With r²SCAN, we obtain for RuNiCuAl2 in I4mm a cell volume per atom of 12 Å3/atom.
With r²SCAN, we obtain for V substituting for Mo in MoCuAl4 in P4/mmm (1 in 4) a substitution energy of -0.1 eV.
Calculations on an Au substitutional on Zn in Sr$_2$NiZn$_2$P$_3$ in P6$_3$/mmc, No. 194 (1 of 12 replaced) with PET-OMat-S (machine-learned potential) yield a substitution energy of 0.9 eV.
With GGA-PBEsol, we obtain for a thin (11-20)-oriented layer of MgCuAs (thickness ≈ 8 Å, indices referred to the ordered cell, Cd substituted for the outermost Mg) an E$_{vac}$ − E$_{VBM}$ of 4.7 eV.
With vdW-DF-C09, we obtain for the (0001) surface of Ti6Al2O in P-3m1 (9.3 Å film) a vacuum work function of 4.2 eV.
Calculations on Pd$_5$Se in P-1, No. 2 with MS-B86bl yield an electronic DOS in a window of about ±0.4 eV centered on the Fermi energy of 0.712 states/eV per atom.
Calculations on a thin (100)-oriented layer of Hf$_2$Si (dihafnium silicide) (~10 Å thick) with r²SCAN yield a vacuum work function of 2.9 eV.
Calculations on V$_7$W$_2$Mo$_2$ in C2/m, No. 12 with HSE yield a calculated bandgap energy of 0.0 eV.
With r²SCAN, we obtain for a neutral Ga interstitial in In$_6$GaN$_7$ in Imm2, No. 44 (28-atom supercell) a largest host-atom relaxation distance of 0.743 angstrom.
Calculations on a Pd substitutional on Sn in Ti$_2$Sn in P6$_3$/mmc, No. 194 (8.33% Pd substitution) with r²SCAN yield a unit-cell parameter a of 4.715 angstrom, a lattice constant c of 5.622 angstrom, an average distance from the dopant site to its 11 nearest neighbors of 2.864 angstrom and a volumetric strain based on volume per atom of -0.589 %.
Calculations on the (010) surface of Ba2CaTaO6 in C2/m (11.9 Å film) with GGA-PBEsol yield an electronic DOS in a window of about ±0.2 eV centered on the Fermi energy of 1.005 states/eV per atom.
With r²SCAN, we obtain for wurtzite-stannite ZnAg₂GeS₄ an E$_{form}$ of -0.5 eV per atom. In experiments on ZnAg2GeS4 (phase not stated), the formation enthalpy is -448.9 kJ/mol (298.15 K, from equilibrium with GeS, Ge and ZnS, extrapolated from about 500 K, EMF of galvanic cells).